TaIrGe [No. 216]
functional: DFT (PBEsol)
enthalpy of formation: -0.60 eV per atom

K2Ag2ZrTe4 [No. 21]
functional: HSE06 hybrid DFT
enthalpy of formation: -0.90 eV per atom

Sn2C8(P2O7) [No. 1]
functional: r2SCAN+rVV10
enthalpy of formation: -1.18 eV per atom

Li3MgTaO5 [P-1]
functional: r2SCAN meta-GGA
enthalpy of formation: -2.77 eV per atom

KNiP3O9 [No. 146]
functional: DFT (PBE)
enthalpy of formation: -2.00 eV per atom

GeH3AsO6 [No. 1]
functional: r2SCAN+rVV10
enthalpy of formation: -1.34 eV per atom

Na2CuTe2 [No. 64]
functional: r2SCAN+rVV10
enthalpy of formation: -0.65 eV per atom

Fr2Rb2V3F10 [No. 139]
functional: r2SCAN+U
enthalpy of formation: -3.02 eV per atom

Li3La3W2O12 [No. 1]
functional: r2SCAN meta-GGA
enthalpy of formation: -2.94 eV per atom

AgHgAlI6 [Fdd2]
functional: r2SCAN+D4
enthalpy of formation: -0.52 eV per atom

cesium cadmium triiodide [No. 166]
functional: r2SCAN+rVV10
enthalpy of formation: -1.14 eV per atom

ZnInGaS4 [No. 160]
functional: r2SCAN+rVV10
enthalpy of formation: -0.78 eV per atom

RbNa2ScF6 [No. 173]
functional: r2SCAN meta-GGA
enthalpy of formation: -3.50 eV per atom

Ni3Pb2Bi2 [R-3m]
functional: r2SCAN meta-GGA
enthalpy of formation: 0.17 eV per atom

K3Ag3BiSb [No. 160]
functional: r2SCAN meta-GGA
enthalpy of formation: -0.38 eV per atom

GdBi2O4Br [No. 123]
functional: r2SCAN+rVV10
enthalpy of formation: -2.19 eV per atom

Na2Y3CuGe3 [Amm2]
functional: r2SCAN meta-GGA
enthalpy of formation: -0.60 eV per atom

ordered Na0.25Li0.75Cl [No. 166]
functional: HSEsol
enthalpy of formation: -1.97 eV per atom

ordered Li3Sb0.4As0.6 [No. 12]
functional: r2SCANh
enthalpy of formation: -0.79 eV per atom

MnFeGaSe4 [No. 82]
functional: r2SCAN meta-GGA
enthalpy of formation: -0.64 eV per atom

CsMnFeAs2 [No. 66]
functional: r2SCAN meta-GGA
enthalpy of formation: -0.55 eV per atom

SrMgSiO4 [Pnma]
functional: r2SCAN meta-GGA
enthalpy of formation: -3.14 eV per atom

MoIBr2 [No. 63]
functional: HSE06 hybrid DFT
enthalpy of formation: -0.71 eV per atom

Cs3SbF6 [No. 146]
functional: r2SCAN meta-GGA
enthalpy of formation: -2.80 eV per atom

TiVP [No. 189]
functional: r2SCAN meta-GGA
enthalpy of formation: -1.11 eV per atom

Ba2MnPt3 [No. 194]
functional: r2SCAN+rVV10
enthalpy of formation: -0.68 eV per atom

Hf2Ni [No. 140]
functional: DFT (PBE)
enthalpy of formation: -0.33 eV per atom

Tl2CoI4 [No. 11]
functional: r2SCAN+U+rVV10
enthalpy of formation: -0.53 eV per atom

K2Ag2TiS4 [No. 21]
functional: r2SCAN+rVV10
enthalpy of formation: -1.13 eV per atom

Mn3F8 [No. 12]
functional: r2SCAN+rVV10
enthalpy of formation: -2.78 eV per atom

CaY3Mn4Si4 [No. 99]
functional: r2SCAN meta-GGA
enthalpy of formation: -0.61 eV per atom

BaH2 [P42/mnm]
functional: r2SCAN meta-GGA
enthalpy of formation: -0.46 eV per atom
experiment: BaH2 (Pnma): formation enthalpy -178.7 kJ/mol (single crystal, 298 K)